TiOF (#123) | r²SCAN+rVV10 | computed E_gap 0.0 eV
Ta₁₇TiMnLi₁₇O₃₆ (#8) | HSE | computed E_gap 2.5 eV
BeMgF₄ (#88) | HSE | computed E_gap 10.0 eV
GaBa₂SbO₆ (#225) | HSE | computed E_gap 2.3 eV
W₃Mg₃La₄O₁₈ (#2) | HSE | computed E_gap 4.4 eV
Y₃O₂ (#194) | GGA-PBEsol | computed E_gap 0.0 eV
NaSrTaSiO6 (F-43m) | DD-r²SCANH with spin-orbit coupling | computed E_gap 5.8 eV
Rb2Si3O7 (P63/mmc) | HSE | computed E_gap 6.6 eV
Mo₃Sb (#223) | r²SCAN | computed E_gap 0.0 eV
TiAl₂Ac₂BaO₉ (#194) | HSE | computed E_gap 4.3 eV
V₄Ba₉Sb₂O₂₄ (#164) | r²SCAN | computed E_gap 4.0 eV
P₂O₃ (#2) | HSE06+D3 | computed E_gap 1.8 eV
TcMgSi₆₂ (#160) | HSE | computed E_gap 0.7 eV
Al₂₈MgO₄₂ (#143) | GW (G0W0@r²SCAN) | computed E_gap 5.8 eV
In₈Sc₇BiF₄₈ (#148) | r²SCAN0 | computed E_gap 7.7 eV
GaPtTa (#216) | GGA-PBEsol | computed E_gap 1.0 eV